1. ScTlS2O8 (P-3m1): MACE-MPA-0 (machine-learned potential) (remark: without LO-TO splitting) highest phonon wavenumber at q = 0 (without LO–TO splitting) 1211 cm⁻¹
2. Ir8Ge (I4/mmm, #139): SevenNet-l3i5 (machine-learned potential) (remark: without LO-TO splitting) highest phonon wavenumber at q = 0 (without LO–TO splitting) 191 cm⁻¹